Relaxed structures from a DFT study of interstitial C near the interface of SiO2 on Si(001) (model 2)

They can include metastable forms and reference structures, such as a clean host or a free molecule. Learned potentials proposed many of the starting structures, and made any amorphous part.

A periodic cell (CH6O84Si167), relaxed in r2SCAN:
258
Lattice="12.1738 0 0 0 12.1738 0 0.0833 -0.0539 29.9199" pbc="T T T"
H 12.108 8.186 0.058
Si 9.057 6.954 0.224
Si 7.022 10.747 0.543
Si 4.108 5.244 0.675
O 7.836 7.93 0.678
Si 0.934 0.407 0.817
O 8.602 5.571 0.931
H 3.522 1.229 1.12
Si 10.063 3.007 1.096
O 3.864 6.798 1.055
Si 11.157 7.755 1.097
O 2.043 11.419 1.137
Si 4.907 1.758 1.219
Si 0.024 4.093 1.227
Si 10.908 11.642 1.256
O 2.986 9.098 1.879
Si 7.308 8.846 1.95
Si 6.145 0.055 2.211
Si 8.734 4.587 2.235
Si 1.135 2.33 2.299
Si 4.737 3.754 2.373
Si 3.539 7.648 2.411
Si 2.513 10.562 2.449
Si 9.922 1.147 2.482
Si 12.054 6.067 2.463
Si 10.992 9.655 2.466
Si 6.74 4.267 3.533
Si 5.585 7.997 3.506
Si 7.93 0.658 3.632
Si 9.031 9.187 3.621
Si 4.353 11.493 3.61
Si 2.958 2.999 3.68
Si 1.797 6.672 3.7
Si 10.274 5.455 3.82
Si 0.637 10.219 3.824
Si 11.648 1.807 3.875
Si 6.131 6.122 4.891
Si 3.68 1.158 4.972
Si 7.312 2.473 4.987
Si 2.393 4.834 5.046
Si 9.64 7.346 5.04
Si 4.939 9.711 5.012
Si 8.494 10.991 5.014
Si 0.052 12.101 5.126
Si 10.974 3.651 5.155
Si 1.224 8.426 5.162
Si 5.491 1.822 6.344
Si 4.294 5.472 6.3
Si 1.899 0.557 6.412
Si 9.115 3.027 6.421
Si 7.859 6.696 6.398
Si 11.504 7.881 6.425
Si 3.106 9.088 6.396
Si 6.709 10.352 6.397
Si 10.339 11.534 6.397
Si 0.621 4.265 6.481
Si 6.105 0.003 7.728
Si 4.888 3.652 7.707
Si 3.684 7.264 7.734
Si 9.745 1.187 7.755
Si 1.257 2.393 7.763
Si 8.504 4.867 7.758
Si 12.147 6.083 7.81
Si 7.284 8.523 7.759
Si 10.942 9.721 7.771
Si 2.49 10.913 7.765
Si 7.928 0.573 9.102
Si 11.592 1.77 9.109
Si 3.076 3.03 9.105
Si 6.693 4.24 9.117
Si 10.324 5.453 9.146
Si 1.84 6.708 9.11
Si 5.47 7.905 9.119
Si 9.114 9.11 9.114
Si 0.627 10.325 9.1
Si 4.305 11.559 9.106
Si 2.452 4.868 10.444
Si 3.685 1.192 10.471
Si 7.299 2.379 10.454
Si 10.953 3.591 10.453
Si 6.103 6.09 10.464
Si 9.733 7.309 10.48
Si 1.233 8.53 10.491
Si 4.879 9.743 10.477
Si 8.534 10.934 10.479
Si 0.031 12.124 10.497
Si 1.882 0.548 11.847
Si 9.127 2.948 11.802
Si 0.613 4.244 11.772
Si 4.28 5.476 11.808
Si 7.915 6.721 11.836
Si 11.555 7.934 11.837
Si 6.704 10.349 11.828
Si 5.496 1.779 11.853
Si 3.053 9.176 11.85
Si 10.373 11.49 11.855
Si 1.282 2.427 13.098
Si 8.511 4.817 13.072
Si 12.134 6.067 13.112
Si 3.686 7.329 13.133
Si 9.727 1.121 13.194
Si 4.918 3.647 13.159
Si 7.356 8.584 13.209
Si 6.039 12.107 13.242
Si 10.987 9.71 13.311
Si 2.445 10.933 13.331
Si 11.643 1.772 14.398
Si 10.283 5.422 14.437
Si 1.802 6.731 14.378
Si 3.096 3.032 14.477
Si 6.754 4.262 14.51
Si 5.515 7.954 14.498
Si 7.877 0.488 14.572
Si 9.147 9.133 14.691
Si 0.616 10.329 14.745
Si 4.276 11.494 14.739
Si 11.017 3.582 15.691
Si 2.555 4.968 15.677
Si 7.406 2.419 15.809
Si 6.35 6.197 15.8
Si 3.677 1.284 15.943
Si 9.407 7.083 15.872
Si 12.183 0.131 15.98
Si 1.149 8.34 15.974
Si 4.86 9.563 16.109
Si 8.49 10.952 16.134
O 7.855 6.671 16.408
Si 0.619 4.47 16.929
Si 9.42 2.528 17.049
Si 4.224 6.028 17.025
Si 11.475 7.268 17.137
Si 10.129 0.228 17.198
Si 5.576 1.996 17.175
Si 1.809 0.902 17.332
Si 3.206 8.219 17.281
Si 6.745 9.952 17.544
O 12.173 5.855 17.58
O 5.331 3.339 18.066
O 6.02 0.853 18.23
H 2.182 11.945 18.22
O 9.392 4.96 18.259
Si 1.462 2.991 18.501
O 11.294 8.044 18.547
C 9.224 3.795 18.57
Si 4.275 4.397 18.695
O 3 8.533 18.888
O 2.897 3.593 19.025
Si 6.03 11.62 19.009
O 9.915 10.175 19.178
Si 7.242 8.409 19.381
Si 10.504 11.668 19.378
O 6.239 7.122 19.544
O 8.795 7.886 19.479
Si 10.221 8.648 19.567
O 4.545 11.377 19.624
O 0.474 2.925 19.792
O 12.068 11.69 19.858
O 4.886 4.919 20.103
O 7.074 11.763 20.248
Si 8.907 3.336 20.391
O 7.909 2.07 20.458
Si 2.925 8.334 20.495
O 9.654 0.138 20.602
H 6.984 9.246 20.577
Si 5.348 6.356 20.68
O 2.336 0.021 20.804
O 1.419 7.943 20.931
Si 8.134 0.548 20.986
O 10.335 2.905 21.007
O 4.022 7.24 20.994
O 10.953 8.672 20.998
Si 3.667 11.271 20.972
Si 11.928 2.754 21.219
O 8.28 4.576 21.21
O 3.261 9.733 21.213
Si 0.76 12.096 21.179
Si 12.182 7.912 21.723
O 0.187 1.306 21.785
O 11.721 6.367 21.786
O 6.235 6.015 22.003
O 4.563 11.729 22.229
O 0.172 3.856 22.306
O 0.651 10.963 22.3
H 7.966 0.453 22.439
Si 7.269 4.843 22.455
O 6.536 3.437 22.819
Si 11.988 5.288 22.945
O 0.103 8.617 23.19
Si 12.213 10.195 23.567
Si 4.585 0 23.777
O 4.93 1.571 23.788
O 8.122 5.276 23.767
O 1.094 5.812 23.757
O 10.704 10.749 23.791
O 10.736 5.284 23.948
Si 6.07 2.637 24.151
O 3.127 11.886 24.415
O 5.702 11.391 24.628
O 9.504 3.174 24.723
Si 9.394 4.792 24.659
O 8.198 10.625 24.768
O 7.294 1.841 24.871
O 6.305 8.869 24.949
O 0.95 10.475 24.884
O 3.194 5.201 25.038
O 5.553 6.35 24.974
Si 9.715 11.091 25.026
O 5.443 3.731 25.149
O 9.641 0.534 25.23
Si 1.612 5.404 25.215
Si 6.718 10.38 25.348
Si 8.81 1.91 25.452
Si 4.699 5.096 25.536
Si 2.373 10.961 25.498
O 0.924 3.979 25.62
Si 6.037 7.593 25.886
O 3.302 9.696 25.895
O 9.27 5.439 26.141
O 1.263 6.62 26.228
O 10.302 10.18 26.226
O 2.887 2.461 26.543
O 7.392 7.226 26.687
O 0.43 1.555 26.827
Si 1.352 2.911 26.772
O 2.136 11.754 26.884
O 8.773 2.236 27.031
O 4.872 7.919 26.96
O 6.666 10.527 26.98
H 3.598 2.649 27.165
O 4.699 5.174 27.152
Si 8.284 6.021 27.287
Si 3.73 8.998 27.303
O 12.015 8.508 27.513
Si 1.087 7.435 27.616
Si 11.117 9.875 27.577
Si 0.891 0.23 27.675
O 7.293 4.817 27.754
O 11.993 11.212 27.861
O 2.428 8.295 27.951
O 5.425 2.919 28.081
O 1.139 3.697 28.152
Si 5.761 4.512 28.162
O 5.518 0.298 28.259
O 4.409 10.069 28.326
Si 5.833 10.868 28.358
O 9.27 0.152 28.5
Si 8.874 1.723 28.544
O 9.133 6.608 28.537
O 0.92 6.283 28.761
O 9.989 9.785 28.762
Si 5.862 1.678 29.043
O 1.271 0.744 29.167
O 7.455 1.835 29.305
Si 1.312 4.786 29.312
O 9.882 2.645 29.405
O 5.5 5.119 29.628
Si 9.383 11.093 29.588
O 2.885 4.713 29.757

A periodic cell (CH6O84Si167), relaxed in r2SCAN:
258
Lattice="12.1738 0 0 0 12.1738 0 0.0833 -0.0539 29.9199" pbc="T T T"
H 12.135 8.191 0.057
Si 9.072 6.947 0.196
Si 7.023 10.745 0.543
Si 4.117 5.258 0.676
O 7.859 7.926 0.672
Si 0.943 0.403 0.82
O 8.624 5.567 0.914
H 3.54 1.236 1.129
Si 10.066 3.005 1.097
O 3.898 6.812 1.068
Si 11.172 7.756 1.085
Si 4.927 1.764 1.225
Si 0.027 4.094 1.229
O 2.056 11.424 1.154
Si 10.915 11.639 1.259
Si 7.327 8.842 1.946
O 3.005 9.107 1.894
Si 6.157 0.055 2.22
Si 8.746 4.597 2.231
Si 1.145 2.333 2.299
Si 4.749 3.764 2.374
Si 3.559 7.658 2.425
Si 9.933 1.147 2.487
Si 12.067 6.073 2.462
Si 11.007 9.653 2.468
Si 2.526 10.569 2.467
Si 6.752 4.284 3.534
Si 5.603 8.01 3.521
Si 7.942 0.664 3.641
Si 9.045 9.194 3.625
Si 4.365 11.504 3.627
Si 2.969 3.009 3.683
Si 1.81 6.682 3.707
Si 10.286 5.467 3.821
Si 0.649 10.223 3.837
Si 11.66 1.812 3.878
Si 6.148 6.134 4.903
Si 3.692 1.173 4.985
Si 7.326 2.489 4.988
Si 4.955 9.724 5.032
Si 8.507 10.999 5.026
Si 2.409 4.845 5.054
Si 9.658 7.358 5.05
Si 0.064 12.11 5.138
Si 10.989 3.662 5.155
Si 1.243 8.433 5.18
Si 4.309 5.49 6.313
Si 1.91 0.569 6.428
Si 5.507 1.846 6.35
Si 9.13 3.043 6.426
Si 7.877 6.71 6.41
Si 11.52 7.894 6.444
Si 3.123 9.1 6.423
Si 6.723 10.37 6.419
Si 10.35 11.546 6.414
Si 0.633 4.277 6.487
Si 6.119 0.035 7.741
Si 4.907 3.675 7.721
Si 9.758 1.207 7.766
Si 1.269 2.409 7.777
Si 8.525 4.881 7.769
Si 12.162 6.092 7.824
Si 3.709 7.276 7.764
Si 7.303 8.535 7.776
Si 10.957 9.736 7.794
Si 2.5 10.93 7.794
Si 7.942 0.604 9.119
Si 11.602 1.793 9.125
Si 3.091 3.057 9.115
Si 6.715 4.261 9.132
Si 1.852 6.719 9.127
Si 9.13 9.121 9.137
Si 0.633 10.349 9.139
Si 4.319 11.599 9.124
Si 10.341 5.463 9.166
Si 5.502 7.916 9.153
Si 0.032 -0.012 10.533
Si 3.689 1.234 10.497
Si 7.318 2.411 10.48
Si 10.967 3.606 10.485
Si 2.466 4.884 10.468
Si 6.151 6.098 10.509
Si 9.752 7.316 10.505
Si 1.241 8.536 10.512
Si 4.912 9.781 10.478
Si 8.549 10.959 10.486
Si 9.144 2.963 11.843
Si 0.628 4.26 11.805
Si 4.303 5.495 11.823
Si 3.075 9.224 11.825
Si 6.734 10.374 11.847
Si 1.876 0.623 11.883
Si 5.509 1.817 11.872
Si 7.974 6.705 11.905
Si 11.565 7.933 11.874
Si 10.363 11.524 11.885
Si 3.752 7.395 13.097
Si 1.242 2.472 13.195
Si 4.925 3.674 13.199
Si 8.605 4.807 13.181
Si 12.158 6.067 13.16
Si 7.417 8.609 13.226
Si 9.695 1.136 13.251
Si 11 9.737 13.312
Si 2.445 10.978 13.301
Si 6.054 12.139 13.251
Si 1.853 6.84 14.315
Si 11.57 1.802 14.49
Si 3.088 3.084 14.544
Si 6.776 4.284 14.547
Si 5.574 7.989 14.502
Si 10.406 5.344 14.599
Si 7.832 0.531 14.651
Si 9.195 9.163 14.727
Si 0.617 10.411 14.714
Si 4.271 11.512 14.698
Si 2.777 5.171 15.589
Si 6.492 6.256 15.81
Si 3.608 1.238 15.937
Si 7.264 2.452 15.921
Si 9.551 7.104 15.887
Si 1.244 8.466 15.903
Si 12.114 0.127 16.032
Si 10.985 3.473 15.998
Si 4.893 9.619 16.084
Si 8.477 10.963 16.181
O 7.997 6.683 16.443
Si 4.397 6.175 16.959
Si 11.651 7.47 17.147
Si 5.398 1.962 17.242
Si 9.215 2.55 17.211
C 0.161 3.563 17.179
Si 10.057 0.239 17.292
Si 1.221 4.949 17.259
Si 3.26 8.302 17.251
Si 1.813 0.727 17.36
Si 6.727 9.96 17.567
O 0.445 6.282 17.788
O 4.801 3.178 18.168
H 2.216 11.71 18.154
O 6.003 0.876 18.287
Si 1.107 2.712 18.386
O 11.277 8.366 18.441
O 2.321 4.145 18.497
Si 4.008 4.529 18.54
O 9.005 3.345 18.659
O 3.009 8.558 18.863
Si 5.995 11.623 19.044
O 8.79 7.792 19.35
Si 7.218 8.303 19.327
O 9.705 10.187 19.371
O 6.199 7.01 19.473
Si 10.153 8.661 19.545
Si 10.406 11.646 19.475
O 4.49 11.409 19.627
O 0.646 2.725 19.935
O 11.988 11.631 19.899
O 4.507 4.97 20.019
Si 8.876 3.195 20.263
O 7.033 11.7 20.291
Si 2.9 8.364 20.471
O 7.853 1.991 20.59
Si 5.239 6.305 20.607
H 6.999 9.088 20.566
O 9.614 0.134 20.729
O 2.26 0.04 20.818
O 10.34 2.893 20.876
O 1.396 7.935 20.881
O 8.235 4.487 21.013
O 4.034 7.318 20.996
O 10.896 8.531 20.962
Si 3.603 11.302 20.971
Si 8.069 0.472 21.088
O 3.192 9.765 21.2
Si 0.69 12.05 21.214
Si 11.887 2.662 21.252
O 11.77 6.277 21.742
Si 12.165 7.84 21.684
O 12.219 1.205 21.874
O 6.154 5.84 21.867
O 4.511 11.752 22.222
O 0.103 3.764 22.349
Si 7.269 4.734 22.305
O 0.646 10.88 22.302
H 7.861 0.32 22.53
O 6.568 3.341 22.767
Si 11.983 5.228 22.939
O 12.237 8.543 23.156
O 8.14 5.234 23.587
Si 12.192 10.117 23.562
O 1.098 5.748 23.741
Si 4.55 -0.007 23.778
O 4.906 1.561 23.812
O 10.688 10.685 23.788
O 10.729 5.293 23.939
Si 6.08 2.607 24.13
O 3.091 11.863 24.409
Si 9.354 4.786 24.578
O 5.673 11.374 24.612
O 9.475 3.168 24.675
O 8.179 10.629 24.77
O 7.286 1.811 24.88
O 0.937 10.394 24.875
O 3.202 5.184 25.022
O 5.558 6.355 24.958
O 6.293 8.868 24.957
Si 9.704 11.076 25.016
O 5.478 3.745 25.095
O 9.651 0.524 25.192
Si 1.619 5.382 25.208
Si 6.698 10.382 25.346
Si 8.815 1.898 25.429
Si 4.712 5.089 25.506
Si 2.349 10.922 25.486
O 0.934 3.965 25.642
Si 6.02 7.592 25.89
O 3.299 9.676 25.889
O 9.178 5.446 26.05
O 1.267 6.616 26.201
O 10.28 10.18 26.232
O 2.895 2.424 26.537
O 7.361 7.232 26.714
O 0.431 1.541 26.836
Si 1.366 2.888 26.782
O 2.109 11.717 26.869
O 8.816 2.226 27.009
O 4.847 7.899 26.96
O 6.644 10.536 26.977
O 4.706 5.155 27.123
H 3.612 2.619 27.15
Si 8.263 6.012 27.263
Si 3.714 8.985 27.303
O 11.996 8.492 27.495
Si 1.072 7.422 27.595
Si 11.104 9.863 27.575
Si 0.884 0.209 27.677
O 7.291 4.798 27.747
O 2.405 8.288 27.946
O 11.98 11.197 27.868
O 5.411 2.911 28.077
Si 5.756 4.502 28.149
O 1.178 3.665 28.171
O 5.489 0.29 28.272
O 4.396 10.054 28.326
Si 5.815 10.863 28.361
O 9.281 0.146 28.498
Si 8.886 1.718 28.527
O 9.14 6.583 28.507
O 0.897 6.261 28.73
O 9.982 9.773 28.767
Si 5.86 1.673 29.039
O 1.282 0.719 29.165
O 7.456 1.827 29.266
Si 1.312 4.781 29.31
O 9.88 2.642 29.405
O 5.494 5.122 29.609
Si 9.385 11.089 29.589
O 2.881 4.747 29.772

A periodic cell (CH6O84Si167, charge +1, net moment 1 μB), relaxed in r2SCAN:
258
Lattice="12.1738 0 0 0 12.1738 0 0.0833 -0.0539 29.9199" pbc="T T T"
H 12.142 8.196 0.063
Si 9.071 6.946 0.186
Si 7.023 10.746 0.544
Si 4.127 5.26 0.663
O 7.862 7.925 0.674
Si 0.939 0.408 0.825
O 8.626 5.565 0.909
H 3.531 1.238 1.137
Si 10.07 3.008 1.098
O 3.907 6.812 1.068
Si 11.17 7.757 1.08
Si 4.919 1.764 1.221
Si 0.034 4.094 1.218
O 2.052 11.426 1.155
Si 10.913 11.643 1.264
Si 7.327 8.843 1.942
O 3.002 9.106 1.899
Si 6.154 0.056 2.217
Si 8.747 4.599 2.227
Si 1.144 2.336 2.303
Si 4.75 3.766 2.367
Si 3.561 7.656 2.421
Si 9.93 1.149 2.49
Si 12.067 6.072 2.456
Si 11.001 9.652 2.467
Si 2.523 10.569 2.465
Si 6.75 4.283 3.533
Si 5.604 8.009 3.524
Si 7.938 0.664 3.641
Si 9.042 9.193 3.63
Si 4.365 11.504 3.628
Si 2.97 3.011 3.68
Si 1.806 6.679 3.705
Si 10.286 5.468 3.819
Si 0.644 10.224 3.837
Si 11.657 1.815 3.88
Si 6.146 6.133 4.903
Si 3.689 1.172 4.984
Si 7.32 2.487 4.989
Si 9.656 7.356 5.049
Si 4.952 9.723 5.032
Si 8.502 10.999 5.027
Si 2.407 4.843 5.052
Si 0.058 12.109 5.138
Si 10.983 3.663 5.156
Si 1.24 8.432 5.176
Si 4.306 5.487 6.312
Si 1.906 0.569 6.428
Si 5.502 1.843 6.354
Si 9.122 3.042 6.424
Si 7.875 6.71 6.413
Si 11.517 7.892 6.443
Si 3.119 9.098 6.424
Si 6.72 10.369 6.423
Si 10.347 11.545 6.416
Si 0.628 4.275 6.484
Si 6.109 0.029 7.747
Si 4.9 3.672 7.721
Si 9.75 1.206 7.766
Si 1.262 2.408 7.776
Si 8.517 4.878 7.769
Si 12.157 6.089 7.821
Si 3.705 7.269 7.762
Si 7.301 8.536 7.782
Si 10.953 9.733 7.795
Si 2.491 10.926 7.793
Si 7.936 0.601 9.121
Si 11.594 1.792 9.124
Si 3.083 3.054 9.112
Si 6.706 4.258 9.133
Si 1.847 6.713 9.123
Si 9.131 9.123 9.146
Si 0.628 10.344 9.141
Si 4.307 11.59 9.129
Si 10.333 5.459 9.161
Si 5.497 7.908 9.153
Si 12.194 -0.013 10.532
Si 3.677 1.231 10.496
Si 7.307 2.408 10.479
Si 10.957 3.605 10.484
Si 2.457 4.88 10.468
Si 6.142 6.091 10.514
Si 9.743 7.306 10.504
Si 1.234 8.524 10.511
Si 4.899 9.763 10.481
Si 8.547 10.964 10.497
Si 9.133 2.965 11.843
Si 0.618 4.257 11.804
Si 4.289 5.487 11.827
Si 3.063 9.202 11.833
Si 6.727 10.361 11.84
Si 1.865 0.612 11.879
Si 5.5 1.807 11.868
Si 7.966 6.697 11.91
Si 11.556 7.922 11.866
Si 10.362 11.537 11.904
Si 3.736 7.372 13.124
Si 1.23 2.468 13.192
Si 4.913 3.663 13.195
Si 8.592 4.798 13.194
Si 12.149 6.062 13.166
Si 7.402 8.597 13.227
Si 6.049 12.124 13.236
Si 9.683 1.163 13.276
Si 10.988 9.723 13.301
Si 2.437 10.966 13.292
Si 1.83 6.822 14.347
Si 11.58 1.811 14.52
Si 3.083 3.047 14.538
Si 5.563 7.982 14.516
Si 6.753 4.272 14.554
Si 10.399 5.341 14.607
Si 7.81 0.524 14.653
Si 9.184 9.156 14.717
Si 0.603 10.398 14.692
Si 4.275 11.482 14.679
Si 2.761 5.124 15.6
Si 6.467 6.24 15.82
Si 3.596 1.187 15.915
Si 7.204 2.433 15.929
Si 9.523 7.102 15.891
Si 1.227 8.475 15.915
Si 12.078 0.1 16.023
Si 10.952 3.491 16.064
Si 4.895 9.616 16.093
Si 8.477 10.956 16.172
O 7.974 6.671 16.447
Si 4.355 6.164 16.982
Si 11.616 7.49 17.145
Si 9.154 2.53 17.21
Si 10.042 0.242 17.298
Si 1.832 0.506 17.308
Si 5.327 1.949 17.274
C 0.082 3.591 17.312
Si 1.208 4.965 17.284
Si 3.25 8.312 17.262
Si 6.743 9.969 17.56
O 0.419 6.299 17.766
H 2.241 11.379 17.899
O 4.624 3.156 18.14
O 5.936 0.907 18.358
O 11.24 8.348 18.457
O 1.658 1.563 18.582
O 8.891 3.367 18.618
Si 3.946 4.543 18.592
O 2.202 4.294 18.66
Si 0.887 2.975 18.787
O 3.027 8.569 18.872
Si 6.051 11.623 19.057
Si 7.191 8.319 19.348
O 9.678 10.218 19.318
O 8.766 7.819 19.402
O 6.179 7.019 19.475
Si 10.443 11.641 19.47
Si 10.126 8.698 19.557
O 4.591 11.266 19.663
O 12.033 11.545 19.854
O 4.556 4.924 20.038
Si 8.881 3.242 20.233
O 7.133 11.727 20.262
Si 2.896 8.339 20.477
O 7.938 2.004 20.643
Si 5.246 6.29 20.619
H 6.936 9.114 20.572
O 9.707 0.147 20.745
O 10.411 3.008 20.699
O 2.352 12.116 20.731
O 1.37 7.947 20.832
Si 12.006 2.886 20.929
O 8.245 4.518 21.003
O 3.994 7.251 20.983
O 10.893 8.662 20.964
Si 3.673 11.217 20.989
Si 8.155 0.475 21.106
Si 0.776 12.111 21.089
O 3.223 9.699 21.261
O 0.272 1.425 21.457
Si 12.159 7.954 21.678
O 11.691 6.42 21.789
O 6.171 5.859 21.877
O 0.214 3.93 22.094
O 4.55 11.705 22.243
Si 7.292 4.755 22.311
O 0.622 11.165 22.365
H 7.929 0.287 22.539
O 6.598 3.36 22.768
Si 12.002 5.287 22.88
O 0.148 8.715 23.101
O 8.175 5.257 23.579
Si 12.211 10.271 23.557
O 1.103 5.783 23.716
Si 4.573 0.001 23.785
O 4.922 1.57 23.758
O 10.681 10.745 23.796
O 10.769 5.188 23.896
Si 6.08 2.619 24.117
O 3.115 11.901 24.424
Si 9.379 4.777 24.571
O 5.688 11.405 24.646
O 9.45 3.163 24.694
O 8.183 10.626 24.774
O 7.265 1.815 24.889
O 5.563 6.359 24.947
O 6.284 8.882 24.945
O 0.936 10.495 24.892
O 3.196 5.215 25.013
Si 9.699 11.091 25.034
O 5.456 3.751 25.071
O 9.628 0.534 25.236
Si 1.611 5.4 25.188
Si 6.704 10.386 25.355
Si 8.787 1.903 25.454
Si 4.705 5.1 25.496
Si 2.366 10.971 25.505
O 0.932 3.975 25.609
Si 6.023 7.6 25.874
O 3.291 9.7 25.89
O 9.214 5.468 26.033
O 1.245 6.621 26.191
O 10.285 10.185 26.235
O 2.905 2.464 26.496
O 7.373 7.242 26.688
O 0.441 1.557 26.831
Si 1.372 2.907 26.756
O 4.85 7.906 26.944
O 2.141 11.754 26.898
O 8.777 2.241 27.032
O 6.659 10.525 26.988
H 3.611 2.603 27.136
O 4.708 5.155 27.114
Si 8.276 6.023 27.239
Si 3.717 8.992 27.294
O 12.003 8.504 27.499
Si 1.073 7.429 27.587
Si 11.114 9.876 27.576
Si 0.891 0.231 27.681
O 7.298 4.811 27.718
O 2.412 8.284 27.934
O 11.993 11.211 27.862
O 5.433 2.911 28.069
O 1.19 3.688 28.144
Si 5.768 4.506 28.132
O 5.5 0.29 28.273
O 4.4 10.053 28.326
Si 5.819 10.861 28.361
O 9.282 0.153 28.503
Si 8.877 1.723 28.543
O 9.138 6.59 28.498
O 0.901 6.272 28.729
O 9.995 9.783 28.772
Si 5.864 1.675 29.039
O 1.27 0.742 29.176
O 7.456 1.821 29.302
Si 1.32 4.789 29.296
O 9.881 2.646 29.411
O 5.503 5.122 29.596
Si 9.388 11.094 29.59
O 2.885 4.752 29.769
